DFT results

Within DD-RSH-CAM with spin-orbit coupling, ZnGa3ON3 [P1] is found to have a calculated energy band gap of 3.20 eV. Cu1 K2 P4 Ru3 [P4̄m2, #115] was studied in DFT-r2SCAN, where its ρ_calc equals 4.68 g/cm³, its energy relative to competing phases equals 51 meV/atom, its cohesive energy of the solid equals 4.40 eV per atom and its DOS(EF) equals 0.40 per eV per atom. Within HSE06+D3, Mo13 Pd1 S26 [P3̄, #147] is found to have a ρ_calc of 5.33 g/cm³ and an energy relative to competing phases of 28 meV/atom. B11 Cs3 H2 Si1 [Cmcm, #63] was studied in r2SCAN+rVV10, where its modulus of elasticity in shear equals 29 GPa and its Young's modulus E equals 73 GPa. As1 N2 Zr2 [C2/c, #15] was studied in DFT-r2SCAN, where its formation energy per atom equals -1.52 eV per atom. Within DFT-r2SCAN, As1 Si2 Te1 Zr2 [P4/nmm, #129] is found to have a ρ_calc of 6.23 g/cm³, an energy relative to competing phases of 54 meV/atom, a cohesive energy of the solid of 5.15 eV per atom and a DOS(EF) of 0.31 per eV per atom. Fe5 Ge4 Na4 O24 Si3 [P1, #1] was studied in r2SCAN+U, where its maximum magnetic moment on an individual atom equals 3.99 Bohr magnetons, its μ_0M_s equals 0.15 T and its FM stabilisation energy against the most favourable competing order equals -70 meV per magnetic atom. A (112̄0)-oriented surface of Ga2 Hf2 Ru5 [P3̄m1, #164] was studied in DFT-r2SCAN, where its surface energy equals 2.15 J/m2. Within DFT-r2SCAN, Al4 C4 Hf1 [P3̄m1, #164] is found to have a net magnetization of 0.00 μB per atom. Within r2SCAN+rVV10, a (010)-oriented surface of Ba6 Bi2 Pt1 [Immm, #71] is found to have a surface energy of 0.42 J/m2. Cu3 K1 S4 W1 [P2, #3] was studied in DFT-r2SCAN, where its bulk modulus equals 23 GPa. tetragonal zircon BiVO4 [I41/amd] was studied in DFT-r2SCAN, where its net magnetization equals 0.00 μB per atom. Within DFT-r2SCAN, Y₂O₂Te (yttrium oxytelluride) [Amm2, #38] is found to have a bulk modulus of 86 GPa. Within DFT-r2SCAN, Ga2 O7 Th2 [Fd3̄m, #227] (remark: without LO-TO splitting) is found to have a highest-frequency Γ mode without LO–TO splitting of 600 cm⁻¹. Hf21C15Bi12O [P31m] (no spin) was studied in DFT-r2SCAN, where its formation energy per atom equals -0.88 eV per atom. Within DFT-HSE06, Rb2MgO2 [I-42d] is found to have a calculated energy band gap of 3.19 eV.